Relaxed structures from a DFT study of interstitial H next to interstitial O in HfO2 (P21/c)

They can include metastable forms and reference structures, such as a clean host or a free molecule. Learned potentials proposed many of the starting structures, and made any amorphous part.

A periodic cell (HHf48O97, charge +2, net moment 1 μB), relaxed in HSE06:
146
Lattice="-4.2489 10.3633 -5.2169 4.2489 10.3633 5.2169 11.0918 -5.1816 -5.2374" pbc="T T T"
Hf 7.681 5.325 -8.89
O 6.121 6.488 -7.928
O 6.6 3.855 -7.769
O 6.686 8.996 -7.741
O 8.471 0.854 -7.034
O 8.421 5.99 -6.994
O 3.348 6.052 -7.049
O 8.489 11.255 -7.022
Hf 5.1 10.138 -6.752
Hf 5.086 5.02 -6.693
Hf 7.307 2.369 -6.32
Hf 2.192 7.564 -6.298
Hf 7.304 7.551 -6.274
O 9.031 3.444 -6.071
O 3.919 3.465 -6.108
O -1.099 8.51 -6.081
O 9.033 8.619 -6.051
O 9.024 -1.73 -6.018
O 3.917 8.636 -6.027
O 5.745 1.256 -5.359
O 10.856 11.617 -5.353
O 10.859 -3.917 -5.299
O 10.854 1.258 -5.344
O 0.636 6.424 -5.318
O 5.729 6.437 -5.307
O 10.853 6.434 -5.348
O 5.761 11.621 -5.342
O 0.62 11.652 -5.338
O 6.213 3.928 -5.126
O 1.116 9.127 -5.11
O 6.223 9.102 -5.122
O 8.052 1.721 -4.442
O 2.939 6.895 -4.42
O 8.041 6.914 -4.399
O 2.925 12.092 -4.426
O 8.05 12.128 -4.401
Hf 4.662 2.783 -4.157
Hf 9.769 2.809 -4.158
Hf 9.834 13.068 -4.203
Hf 4.644 13.164 -4.152
Hf 9.747 -2.393 -4.136
Hf -0.46 7.978 -4.139
Hf 4.647 7.991 -4.132
Hf 9.775 7.98 -4.147
O -2.335 12.358 -4.108
Hf -0.316 13.224 -4.119
Hf 6.89 0.21 -3.714
Hf 11.989 0.257 -3.701
Hf 1.762 5.392 -3.701
Hf 6.873 5.389 -3.685
Hf 12 5.387 -3.709
Hf 1.758 10.58 -3.697
Hf 6.875 10.574 -3.706
Hf 12.006 10.556 -3.713
Hf 6.736 15.815 -3.715
H -2.64 13.116 -3.584
O -1.625 9.568 -3.48
O 8.595 -0.893 -3.413
O 3.471 4.279 -3.422
O 8.595 4.313 -3.434
O 3.469 9.496 -3.423
O 8.608 9.508 -3.447
O 8.518 14.636 -3.431
O 3.502 14.692 -3.427
O 5.353 1.328 -2.751
O 10.425 1.334 -2.736
O 0.187 6.511 -2.721
O 5.299 6.513 -2.719
O 10.432 6.508 -2.73
O 0.187 11.714 -2.725
O 5.303 11.705 -2.737
O 10.44 11.683 -2.743
O 5.267 16.908 -2.722
O 5.783 -1.325 -2.497
O 0.662 3.846 -2.49
O 5.783 3.841 -2.512
O 10.908 3.847 -2.515
O 0.654 9.031 -2.507
O 5.788 9.032 -2.521
O 10.907 9.016 -2.516
O 0.699 14.218 -2.514
O 5.799 14.228 -2.518
O 2.743 1.265 -2.135
O 7.64 0.859 -1.817
O 2.497 6.043 -1.813
O 7.613 6.046 -1.804
O 12.761 6.067 -1.835
O 2.494 11.23 -1.813
O 7.619 11.231 -1.841
O 2.488 16.372 -1.791
Hf 4.242 -0.225 -1.513
Hf -0.907 4.982 -1.516
Hf 4.214 4.967 -1.537
Hf 9.333 4.969 -1.547
Hf 4.206 10.142 -1.548
Hf 9.335 10.146 -1.546
Hf -0.899 10.158 -1.523
Hf -0.891 15.327 -1.526
Hf 4.215 15.321 -1.511
Hf 6.469 2.368 -1.122
Hf 11.55 2.401 -1.095
Hf 11.558 7.547 -1.108
Hf 1.323 7.563 -1.096
Hf 6.435 7.557 -1.104
Hf 1.334 12.732 -1.075
Hf 6.437 12.734 -1.126
Hf 1.369 17.927 -1.11
O 2.258 0.568 -0.951
Hf 1.281 2.473 -1.044
O 8.175 3.447 -0.832
O 13.273 3.498 -0.783
O 3.04 8.64 -0.813
O 8.143 8.669 -0.804
O 3.053 13.813 -0.8
O 3.033 3.482 -0.719
O 4.873 6.439 -0.121
O 9.961 6.463 -0.118
O 4.866 11.614 -0.131
O 0.241 3.936 0.121
O 5.397 3.947 0.096
O 10.456 3.95 0.094
O 0.238 9.108 0.107
O 5.348 9.105 0.074
O 10.473 9.102 0.104
O 0.247 14.289 0.102
O 5.361 14.271 0.108
O 0.255 19.452 0.101
O 7.211 12.055 0.713
O 12.315 6.815 0.786
O 2.071 6.911 0.802
O 7.172 6.937 0.804
O 2.082 12.074 0.8
O 2.048 17.293 0.823
Hf 3.792 7.979 1.077
Hf 8.873 8.036 1.082
Hf 3.793 13.163 1.084
Hf 5.975 10.576 1.426
Hf 6.037 5.422 1.516
O 2.622 4.32 1.823
O 2.63 9.488 1.819
O 7.69 9.518 1.84
O 2.623 14.672 1.806
O 4.452 6.521 2.496
O 4.499 11.687 2.512
O 4.955 9.038 2.697
Hf 3.391 10.162 3.689

A periodic cell (HHf48O97, charge +1), relaxed in HSE06:
146
Lattice="-4.2489 10.3633 -5.2169 4.2489 10.3633 5.2169 11.0918 -5.1816 -5.2374" pbc="T T T"
Hf 7.654 5.284 -8.837
O 6.109 6.478 -7.923
O 6.63 3.82 -7.725
O 6.664 9.012 -7.725
O 8.468 0.844 -7.038
O 3.345 6.034 -7.018
O 8.477 11.232 -7.023
O 8.377 5.867 -6.888
Hf 5.055 4.962 -6.726
Hf 5.097 10.131 -6.749
Hf 7.3 2.355 -6.299
Hf 7.308 7.526 -6.301
Hf 2.19 7.558 -6.309
O 9.045 8.601 -6.088
O 9.085 -1.735 -6.021
O 3.9 3.447 -6.018
O 9.056 3.378 -6.042
O 3.916 8.629 -6.034
O -1.215 8.67 -6.009
O 10.938 -3.922 -5.337
O 5.735 1.241 -5.338
O 10.868 1.204 -5.34
O 0.62 6.447 -5.335
O 5.725 6.425 -5.317
O 10.845 6.426 -5.345
O 0.639 11.638 -5.341
O 5.732 11.607 -5.341
O 10.846 11.617 -5.348
O 6.217 3.909 -5.114
O 1.102 9.115 -5.115
O 6.226 9.091 -5.12
O -1.986 11.847 -4.589
O 8.044 1.708 -4.417
O 2.93 6.905 -4.415
O 8.028 6.933 -4.395
O 2.925 12.097 -4.417
O 8.028 12.083 -4.429
Hf 9.766 7.982 -4.154
Hf 9.742 -2.401 -4.126
Hf 4.647 2.796 -4.136
Hf 9.759 2.799 -4.14
Hf -0.469 7.994 -4.134
Hf 4.653 7.983 -4.138
Hf 9.734 13.142 -4.148
Hf -0.338 13.242 -4.136
Hf 4.648 13.167 -4.14
Hf 6.874 0.201 -3.705
Hf 12.018 0.279 -3.7
Hf 1.757 5.408 -3.708
Hf 6.868 5.391 -3.702
Hf 11.989 5.392 -3.709
Hf 1.756 10.58 -3.7
Hf 6.866 10.566 -3.708
Hf 11.974 10.574 -3.725
Hf 6.867 15.746 -3.702
O -2.604 12.631 -3.549
O 8.6 -0.882 -3.426
O 3.46 4.298 -3.406
O 8.597 4.316 -3.441
O -1.668 9.473 -3.377
O 3.475 9.5 -3.431
O 8.607 9.508 -3.449
O 3.487 14.691 -3.428
O 8.585 14.665 -3.415
O 5.315 1.325 -2.734
O 10.424 1.339 -2.729
O 0.185 6.518 -2.724
O 5.296 6.509 -2.719
O 10.429 6.519 -2.735
O 0.166 11.716 -2.727
O 5.302 11.694 -2.735
O 10.418 11.69 -2.734
O 5.307 16.879 -2.735
O 5.793 -1.339 -2.508
O 5.778 3.843 -2.503
O 0.657 3.856 -2.513
O 10.903 3.853 -2.511
O 0.666 9.032 -2.504
O 5.784 9.024 -2.511
O 10.91 9.023 -2.517
O 0.707 14.22 -2.502
O 5.786 14.205 -2.508
O 2.521 0.881 -1.832
O 7.623 0.852 -1.815
O 2.489 6.046 -1.801
O 7.609 6.037 -1.812
O 12.748 6.065 -1.823
O 2.487 11.228 -1.814
O 7.612 11.224 -1.82
O 2.516 16.434 -1.808
Hf 4.237 -0.218 -1.537
Hf -0.914 4.984 -1.544
Hf 4.207 4.969 -1.529
Hf 9.335 4.971 -1.539
Hf -0.91 10.123 -1.494
Hf 4.214 10.15 -1.541
Hf 9.332 10.143 -1.545
Hf -0.888 15.342 -1.529
Hf 4.226 15.333 -1.534
Hf 1.313 2.373 -1.237
Hf 6.466 2.365 -1.112
Hf 11.536 2.383 -1.094
Hf 1.327 7.568 -1.092
Hf 6.44 7.553 -1.101
Hf 11.562 7.559 -1.106
Hf 1.316 12.731 -1.088
Hf 6.435 12.729 -1.099
Hf 1.33 17.928 -1.079
O 3.038 3.445 -0.781
O 8.175 3.448 -0.828
O 13.265 3.461 -0.822
O 3.049 8.641 -0.816
O 8.167 8.635 -0.827
O 3.04 13.823 -0.823
O 4.871 6.441 -0.111
O 10.001 6.437 -0.132
O 4.869 11.616 -0.131
O 5.385 3.94 0.108
O 10.467 3.922 0.1
O 0.236 9.098 0.117
O 5.359 9.104 0.101
O 10.486 9.097 0.093
O 0.239 14.287 0.103
O 5.349 14.294 0.101
O 0.216 19.454 0.137
O 0.382 3.835 0.194
O 7.191 6.915 0.787
O 12.302 6.888 0.787
O 2.047 6.974 0.818
O 2.062 12.084 0.793
O 7.175 12.078 0.795
O 2.065 17.266 0.806
Hf 3.771 13.173 1.047
H 1.163 3.009 1.145
Hf 3.797 8 1.085
Hf 8.914 7.985 1.065
Hf 6.03 5.433 1.527
Hf 6.016 10.56 1.495
O 2.733 4.474 1.736
O 2.628 9.511 1.81
O 7.736 9.487 1.795
O 2.609 14.68 1.794
O 4.462 6.548 2.509
O 4.446 11.703 2.463
O 4.929 9.051 2.732
Hf 3.355 10.144 3.705

A periodic cell (HHf48O97, net moment 1 μB), relaxed in HSE06:
146
Lattice="-4.2489 10.3633 -5.2169 4.2489 10.3633 5.2169 11.0918 -5.1816 -5.2374" pbc="T T T"
Hf 7.765 5.343 -8.988
O 6.174 6.503 -7.959
O 6.67 3.855 -7.765
O 6.7 9.008 -7.75
O 8.481 0.86 -7.042
O 8.455 5.981 -7.016
O 3.363 6.072 -7.043
O 8.477 11.237 -7.038
Hf 5.084 4.975 -6.777
Hf 5.101 10.13 -6.763
Hf 7.307 2.369 -6.325
Hf 7.303 7.515 -6.309
Hf 2.167 7.581 -6.32
O -1.105 8.473 -6.088
O 9.034 8.614 -6.068
O 9.021 -1.72 -6.038
O 9.036 3.438 -6.049
O 3.907 3.48 -6.044
O 3.905 8.643 -6.033
O 5.746 1.248 -5.356
O 10.858 1.264 -5.356
O 5.741 11.612 -5.354
O 10.826 -3.904 -5.333
O 0.641 6.416 -5.327
O 5.731 6.424 -5.338
O 10.861 6.43 -5.349
O 10.853 11.608 -5.348
O 0.642 11.677 -5.326
O 6.217 3.912 -5.126
O 1.088 9.136 -5.097
O 6.223 9.088 -5.138
O 8.046 12.076 -4.451
O 8.048 1.714 -4.434
O 2.93 6.898 -4.42
O 8.047 6.892 -4.427
O 2.941 12.084 -4.426
Hf 9.763 -2.389 -4.151
Hf 4.651 2.784 -4.157
Hf 9.757 2.805 -4.155
Hf 4.647 7.977 -4.152
Hf 9.768 7.978 -4.156
Hf 4.654 13.172 -4.155
Hf 9.754 13.163 -4.158
Hf -0.447 7.96 -4.145
Hf -0.331 13.229 -4.107
O -2.391 12.47 -4.026
Hf 6.869 0.203 -3.693
Hf 11.99 0.26 -3.723
Hf 1.769 5.381 -3.701
Hf 6.864 5.383 -3.704
Hf 11.993 5.39 -3.708
Hf 1.76 10.578 -3.707
Hf 6.874 10.571 -3.732
Hf 11.986 10.577 -3.713
Hf 6.862 15.772 -3.708
H -2.707 13.223 -3.511
O 8.601 -0.88 -3.416
O 3.465 4.266 -3.397
O 8.588 4.311 -3.43
O -1.606 9.5 -3.43
O 3.476 9.492 -3.43
O 8.592 9.479 -3.443
O 3.488 14.681 -3.426
O 8.58 14.671 -3.433
O 5.351 1.337 -2.738
O 10.426 1.334 -2.747
O 0.201 6.5 -2.728
O 5.299 6.508 -2.732
O 10.423 6.516 -2.739
O 0.186 11.705 -2.728
O 5.307 11.695 -2.75
O 10.421 11.7 -2.743
O 5.294 16.889 -2.727
O 5.757 -1.313 -2.492
O 0.675 3.817 -2.494
O 5.787 3.85 -2.504
O 10.898 3.851 -2.519
O 0.679 9.024 -2.496
O 5.789 9.023 -2.525
O 10.896 9.028 -2.512
O 0.695 14.214 -2.503
O 5.786 14.221 -2.521
O 2.74 1.33 -2.243
O 7.633 11.247 -1.881
O 7.649 0.868 -1.816
O 2.504 6.042 -1.808
O 7.618 6.059 -1.819
O 12.735 6.053 -1.824
O 2.498 11.23 -1.814
O 2.483 16.368 -1.793
Hf 4.216 10.143 -1.555
Hf 4.064 -0.153 -1.473
Hf -0.889 4.959 -1.524
Hf 4.218 4.96 -1.526
Hf 9.338 4.975 -1.538
Hf -0.894 10.14 -1.518
Hf 9.332 10.15 -1.546
Hf -0.898 15.34 -1.514
Hf 4.225 15.324 -1.527
Hf 6.465 2.361 -1.12
Hf 11.551 2.385 -1.106
Hf 1.33 7.562 -1.098
Hf 6.444 7.56 -1.103
Hf 11.551 7.556 -1.098
Hf 1.338 12.733 -1.073
Hf 6.454 12.739 -1.14
Hf 1.341 17.92 -1.094
Hf 1.347 2.37 -1.041
O 8.169 3.463 -0.824
O 13.265 3.465 -0.834
O 3.047 8.643 -0.818
O 8.139 8.679 -0.79
O 3.056 13.813 -0.802
O 3.046 3.481 -0.708
O 2.234 0.484 -0.489
O 4.877 6.447 -0.123
O 9.976 6.446 -0.122
O 4.869 11.624 -0.141
O 0.244 3.946 0.106
O 10.471 3.93 0.092
O 5.397 3.954 0.108
O 0.243 9.105 0.114
O 5.348 9.108 0.072
O 10.462 9.103 0.108
O 0.244 14.28 0.111
O 5.365 14.27 0.106
O 0.209 19.433 0.1
O 7.239 12.008 0.643
O 2.072 6.929 0.801
O 7.181 6.927 0.802
O 12.29 6.905 0.786
O 2.079 12.078 0.805
O 2.056 17.279 0.817
Hf 3.798 7.993 1.077
Hf 8.891 8.028 1.11
Hf 3.796 13.168 1.09
Hf 5.98 10.597 1.434
Hf 6.036 5.426 1.521
O 2.658 4.381 1.803
O 2.629 9.498 1.803
O 2.621 14.674 1.798
O 7.667 9.5 1.851
O 4.452 6.531 2.496
O 4.47 11.667 2.503
O 4.952 9.043 2.707
Hf 3.373 10.151 3.693

A periodic cell (HHf48O97, net moment 1 μB), relaxed in HSE06:
146
Lattice="-4.2489 10.3633 -5.2169 4.2489 10.3633 5.2169 11.0918 -5.1816 -5.2374" pbc="T T T"
Hf 7.735 5.364 -8.851
O 6.105 6.482 -7.945
O 6.636 3.824 -7.737
O 6.616 9.056 -7.727
O 8.47 0.839 -7.035
O 3.35 6.043 -7.027
O 8.475 11.239 -7.033
O 8.345 5.768 -6.8
Hf 5.084 4.974 -6.745
Hf 5.083 10.141 -6.746
Hf 7.365 7.531 -6.374
Hf 7.308 2.362 -6.314
Hf 2.188 7.555 -6.308
O 9.054 8.643 -6.056
O 9.052 -1.727 -6.025
O 9.082 3.335 -6.041
O 3.901 3.466 -6.024
O 3.902 8.64 -6.031
O -1.218 8.678 -6.003
O 10.852 11.631 -5.354
O 10.907 -3.896 -5.337
O 5.736 1.249 -5.347
O 10.867 1.224 -5.34
O 0.619 6.442 -5.336
O 5.74 6.441 -5.341
O 10.845 6.435 -5.342
O 0.664 11.624 -5.346
O 5.735 11.621 -5.344
O 6.22 3.916 -5.118
O 1.099 9.106 -5.107
O 6.228 9.102 -5.133
O -1.895 11.636 -4.814
O 8.034 1.716 -4.412
O 2.937 6.895 -4.422
O 8.035 6.952 -4.41
O 2.941 12.087 -4.42
O 8.043 12.087 -4.433
Hf 4.67 7.981 -4.156
Hf 9.747 -2.384 -4.132
Hf 4.651 2.805 -4.146
Hf 9.756 2.795 -4.136
Hf -0.463 7.991 -4.125
Hf 9.767 7.994 -4.149
Hf -0.476 13.161 -4.126
Hf 4.648 13.171 -4.143
Hf 9.759 13.168 -4.145
Hf 6.864 0.21 -3.704
Hf 12.001 0.273 -3.713
Hf 1.758 5.402 -3.705
Hf 6.878 5.412 -3.728
Hf 11.989 5.398 -3.705
Hf 1.759 10.579 -3.703
Hf 6.872 10.572 -3.721
Hf 11.983 10.576 -3.72
Hf 6.869 15.754 -3.702
O 8.574 -0.879 -3.425
O 3.453 4.284 -3.397
O 8.601 4.325 -3.45
O 3.48 9.493 -3.431
O 8.606 9.512 -3.439
O 3.468 14.678 -3.422
O 8.578 14.665 -3.42
O -1.658 9.444 -3.341
O -2.612 12.643 -3.21
O 5.305 1.333 -2.74
O 10.419 1.349 -2.728
O 0.187 6.51 -2.723
O 5.298 6.507 -2.731
O 10.428 6.522 -2.733
O 0.161 11.677 -2.722
O 5.308 11.696 -2.741
O 10.423 11.691 -2.74
O 5.299 16.88 -2.735
O 5.776 -1.335 -2.502
O 5.779 3.85 -2.503
O 0.659 3.85 -2.515
O 10.904 3.859 -2.506
O 0.683 9.02 -2.498
O 5.79 9.024 -2.519
O 10.904 9.027 -2.511
O 0.668 14.195 -2.5
O 5.777 14.211 -2.511
O 2.545 0.918 -1.914
O 7.611 0.868 -1.818
O 2.493 6.047 -1.802
O 7.616 6.049 -1.831
O 12.744 6.066 -1.82
O 2.496 11.236 -1.819
O 7.615 11.232 -1.83
O 2.502 16.428 -1.814
Hf 4.218 10.147 -1.551
Hf 4.227 -0.211 -1.537
Hf 4.205 4.949 -1.517
Hf -0.9 4.969 -1.526
Hf 9.333 4.972 -1.542
Hf -0.907 10.107 -1.475
Hf 9.33 10.147 -1.543
Hf 4.214 15.333 -1.536
Hf -0.885 15.354 -1.535
Hf 1.303 2.359 -1.191
Hf 6.448 2.375 -1.101
Hf 11.547 2.386 -1.093
Hf 6.435 7.545 -1.107
Hf 1.33 7.564 -1.092
Hf 11.554 7.56 -1.101
Hf 1.31 12.73 -1.092
Hf 6.443 12.737 -1.108
Hf 1.331 17.935 -1.082
O 3.002 3.453 -0.773
O 8.162 3.467 -0.82
O 13.274 3.469 -0.821
O 3.049 8.646 -0.815
O 8.155 8.637 -0.825
O 3.033 13.826 -0.818
O 4.865 6.432 -0.12
O 9.989 6.436 -0.132
O 4.871 11.618 -0.137
O 5.33 3.91 0.12
O 10.467 3.926 0.099
O 0.24 9.106 0.125
O 5.356 9.099 0.091
O 10.466 9.099 0.098
O 0.251 14.295 0.111
O 5.348 14.292 0.099
O 0.233 19.487 0.132
O 0.317 3.877 0.161
O 7.181 6.888 0.778
O 12.293 6.896 0.786
O 2.045 6.977 0.817
O 2.066 12.081 0.792
O 7.19 12.069 0.76
O 2.071 17.263 0.8
Hf 3.792 8.003 1.083
Hf 8.896 7.979 1.066
Hf 3.774 13.175 1.054
H 1.23 2.96 1.455
Hf 5.998 5.398 1.516
Hf 6.014 10.57 1.478
O 2.716 4.485 1.722
O 2.627 9.511 1.814
O 7.72 9.472 1.793
O 2.611 14.673 1.803
O 4.459 6.547 2.499
O 4.443 11.698 2.468
O 4.93 9.052 2.725
Hf 3.361 10.152 3.709

A periodic cell (HHf48O97, charge -2, net moment 1 μB), relaxed in HSE06:
146
Lattice="-4.2489 10.3633 -5.2169 4.2489 10.3633 5.2169 11.0918 -5.1816 -5.2374" pbc="T T T"
Hf 7.769 5.423 -8.993
O 6.17 6.501 -7.961
O 6.741 3.896 -7.796
O 6.661 9.02 -7.758
O 8.503 6.07 -7.083
O 8.49 11.242 -7.083
O 8.47 0.885 -7.037
O 3.373 6.027 -7.027
Hf 5.111 4.913 -6.751
Hf 5.083 10.14 -6.795
Hf 7.25 2.407 -6.317
Hf 2.205 7.536 -6.31
Hf 7.298 7.532 -6.337
O 9.02 3.476 -6.051
O 9.001 -1.716 -6.034
O -1.113 8.463 -6.034
O 3.906 8.65 -6.041
O 9.003 8.651 -6.038
O 3.757 3.494 -5.904
O 10.862 -3.915 -5.36
O 10.855 1.27 -5.359
O 5.718 6.435 -5.355
O 5.742 11.627 -5.383
O 10.861 11.614 -5.367
O 5.786 1.245 -5.331
O 0.647 6.404 -5.326
O 10.846 6.433 -5.35
O 0.624 11.62 -5.312
O 6.212 9.092 -5.164
O 6.216 3.935 -5.15
O 1.113 9.102 -5.084
O 8.097 12.047 -4.56
O 8.035 6.86 -4.457
O 8.063 1.72 -4.436
O 2.915 6.952 -4.405
O 2.942 12.073 -4.429
O -2.176 12.167 -4.406
Hf 9.799 -2.388 -4.182
Hf 9.755 2.814 -4.169
Hf 4.654 7.993 -4.152
Hf 4.65 13.174 -4.168
Hf 9.778 13.173 -4.163
Hf -0.46 7.953 -4.119
Hf 9.733 7.984 -4.142
Hf -0.452 13.184 -4.12
Hf 4.296 2.633 -4.018
Hf 6.88 10.592 -3.798
Hf 6.866 0.227 -3.716
Hf 11.995 0.215 -3.747
Hf 6.82 5.35 -3.726
Hf 1.776 5.382 -3.698
Hf 11.989 5.404 -3.709
Hf 1.763 10.58 -3.684
Hf 11.979 10.573 -3.696
Hf 6.879 15.757 -3.709
O 3.592 4.499 -3.471
O -1.589 9.526 -3.468
O 8.595 -0.873 -3.444
O 8.569 4.307 -3.427
O 3.484 9.495 -3.411
O 8.546 9.451 -3.423
O 8.58 14.648 -3.418
O 3.481 14.663 -3.42
O 2.515 2.248 -3.091
O 10.429 1.335 -2.765
O 5.291 11.668 -2.766
O 10.435 11.689 -2.769
O 5.265 1.271 -2.693
O 0.198 6.521 -2.718
O 10.406 6.525 -2.738
O 5.324 6.551 -2.729
O 0.209 11.706 -2.711
O 5.31 16.857 -2.729
O 5.81 -1.363 -2.484
O 5.774 3.822 -2.475
O 0.621 3.901 -2.507
O 10.884 3.862 -2.532
O 0.682 9.034 -2.487
O 5.804 9.053 -2.519
O 10.843 9.05 -2.477
O 0.673 14.211 -2.478
O 5.782 14.184 -2.536
O 7.718 11.42 -2.132
O 7.621 0.886 -1.834
O 2.499 6.05 -1.798
O 7.608 6.06 -1.82
O 12.714 6.058 -1.823
O 2.513 11.238 -1.801
O 2.498 16.373 -1.801
H 9.153 13.189 -1.603
O 2.338 0.507 -1.477
Hf -0.91 4.968 -1.518
Hf 4.251 5.003 -1.534
Hf 9.316 4.975 -1.549
Hf -0.894 10.15 -1.533
Hf 4.228 10.136 -1.519
Hf 9.26 10.207 -1.515
Hf -0.898 15.331 -1.524
Hf 4.233 15.307 -1.525
Hf 4.207 -0.278 -1.448
Hf 1.462 2.361 -1.213
Hf 6.401 12.64 -1.166
Hf 6.422 2.371 -1.098
Hf 11.575 2.388 -1.146
Hf 1.33 7.558 -1.086
Hf 6.447 7.582 -1.094
Hf 11.535 7.568 -1.096
Hf 1.328 12.739 -1.068
Hf 1.336 17.912 -1.099
O 3.105 3.499 -0.794
O 8.151 3.464 -0.818
O 13.274 3.49 -0.83
O 3.049 8.646 -0.812
O 8.141 8.679 -0.79
O 3.045 13.823 -0.797
O 9.979 6.437 -0.124
O 4.888 6.459 -0.121
O 4.881 11.656 -0.121
O 0.246 3.937 0.084
O 5.386 3.933 0.131
O 10.472 3.927 0.083
O 0.243 9.112 0.108
O 5.354 9.136 0.099
O 10.452 9.097 0.131
O 0.218 14.275 0.132
O 5.365 14.272 0.096
O 0.254 19.459 0.085
O 7.473 11.46 0.229
O 2.081 6.909 0.793
O 7.193 6.901 0.796
O 12.301 6.893 0.787
O 2.071 12.086 0.803
O 2.054 17.262 0.823
Hf 3.813 8.014 1.085
Hf 8.908 7.995 1.104
Hf 3.813 13.17 1.1
Hf 6.019 5.4 1.52
Hf 6.121 10.671 1.584
O 2.631 4.334 1.801
O 2.597 9.489 1.798
O 2.582 14.653 1.814
O 7.727 9.438 1.901
O 4.452 6.506 2.483
O 4.378 11.672 2.488
O 4.909 8.996 2.698
Hf 3.389 10.171 3.678

A periodic cell (HHf48O97, charge -3), relaxed in HSE06:
146
Lattice="-4.2489 10.3633 -5.2169 4.2489 10.3633 5.2169 11.0918 -5.1816 -5.2374" pbc="T T T"
Hf 7.794 5.431 -9.062
O 6.25 6.48 -7.993
O 6.661 3.852 -7.779
O 8.906 6.736 -7.792
O 6.659 9.008 -7.761
O 3.375 6.102 -7.056
O 8.445 0.833 -7.032
O 8.49 11.243 -7.041
Hf 5.125 4.999 -6.785
Hf 5.097 10.127 -6.765
Hf 7.315 2.391 -6.325
Hf 7.439 7.479 -6.322
Hf 2.156 7.598 -6.301
O 9.118 3.271 -6.063
O 3.894 3.524 -6.055
O 9.003 -1.721 -6.044
O -1.235 8.65 -6.005
O 3.876 8.672 -6.018
O 9.042 8.683 -5.972
O 8.094 5.564 -5.882
O 10.869 -3.903 -5.4
O 10.869 1.29 -5.359
O 5.695 6.483 -5.383
O 5.758 11.628 -5.366
O 10.848 11.641 -5.363
O 5.744 1.256 -5.344
O 0.61 6.45 -5.331
O 10.813 6.512 -5.325
O 0.705 11.656 -5.318
O 6.179 3.895 -5.152
O 6.222 9.128 -5.166
O 1.058 9.117 -5.065
O -1.747 11.203 -5.061
O 8.028 1.721 -4.407
O 2.937 6.897 -4.427
O 2.986 12.072 -4.428
O 8.045 12.128 -4.435
Hf 9.8 -2.359 -4.157
Hf 4.653 2.818 -4.158
Hf 9.781 2.773 -4.159
O 7.907 7.238 -4.165
Hf 4.694 7.969 -4.168
Hf 4.658 13.176 -4.16
Hf 9.776 13.195 -4.163
Hf -0.482 8.024 -4.082
Hf 9.762 8.04 -4.091
Hf -0.879 12.854 -4.043
Hf 7.003 5.43 -3.867
Hf 6.847 0.217 -3.661
Hf 12.003 0.219 -3.721
Hf 1.763 5.408 -3.694
Hf 11.967 5.41 -3.727
Hf 1.768 10.584 -3.692
Hf 6.89 10.583 -3.746
Hf 11.98 10.594 -3.718
Hf 6.873 15.787 -3.7
O 8.571 -0.9 -3.417
O 3.429 4.254 -3.384
O 8.651 4.319 -3.449
O 3.49 9.472 -3.417
O 8.676 9.644 -3.447
O 3.476 14.677 -3.428
O 8.59 14.695 -3.442
O -1.767 9.38 -3.242
O 5.317 6.494 -2.761
O 5.332 11.708 -2.765
O 10.432 1.315 -2.749
O 5.297 1.353 -2.726
O 0.174 6.505 -2.732
O 10.418 6.524 -2.722
O 0.265 11.636 -2.692
O 10.427 11.725 -2.74
O 5.295 16.907 -2.727
O 5.797 3.85 -2.564
O 5.716 -1.289 -2.454
O 0.66 3.832 -2.516
O 10.92 3.843 -2.508
O 0.654 9.021 -2.498
O 5.822 9.029 -2.547
O 10.893 9.035 -2.479
O 0.675 14.212 -2.468
O 5.781 14.246 -2.522
O 2.581 1.12 -2.167
O 7.621 11.254 -1.857
O 7.633 0.879 -1.819
O 7.627 6.004 -1.835
O 2.491 6.054 -1.807
O 12.725 6.059 -1.832
O 2.559 11.265 -1.818
O 2.5 16.422 -1.829
Hf 4.234 10.137 -1.569
Hf 4.056 -0.09 -1.451
Hf 4.248 4.933 -1.527
Hf -0.905 4.979 -1.534
Hf 9.344 4.964 -1.535
Hf 9.328 10.178 -1.524
Hf -0.873 15.323 -1.529
Hf 4.207 15.345 -1.536
Hf -1.158 10.257 -1.439
Hf 6.457 7.511 -1.151
Hf 1.362 2.372 -1.111
Hf 6.428 2.407 -1.089
Hf 11.564 2.382 -1.113
Hf 1.298 7.597 -1.11
Hf 11.55 7.559 -1.079
Hf 1.315 12.733 -1.112
Hf 6.457 12.763 -1.143
Hf 1.328 17.916 -1.114
O 8.197 3.447 -0.832
O 13.275 3.475 -0.84
O 8.154 8.649 -0.834
O 3.028 8.665 -0.817
O 3.039 13.839 -0.814
O 3.045 3.436 -0.729
O 4.877 11.641 -0.168
O 9.987 6.44 -0.111
O 4.85 6.455 -0.149
O 5.437 3.974 0.024
O 5.351 9.099 0.041
O 10.487 3.94 0.098
O 0.146 4.035 0.061
O 10.444 9.099 0.139
O 0.212 9.163 0.124
O 0.261 14.316 0.133
O 5.352 14.297 0.096
O 0.233 19.476 0.054
O 7.236 12.04 0.634
H 1.472 2.585 0.81
O 2.066 6.925 0.802
O 7.167 6.877 0.761
O 12.325 6.899 0.781
O 2.066 12.079 0.782
O 2.063 17.255 0.789
Hf 3.794 7.989 1.048
Hf 8.853 8.013 1.102
Hf 3.779 13.178 1.063
Hf 5.998 10.615 1.413
Hf 5.964 5.339 1.48
O 2.606 4.312 1.835
O 2.601 9.495 1.782
O 7.665 9.475 1.818
O 2.601 14.67 1.797
O 4.405 11.667 2.432
O 4.437 6.518 2.469
O 4.931 9.035 2.676
Hf 3.356 10.151 3.643
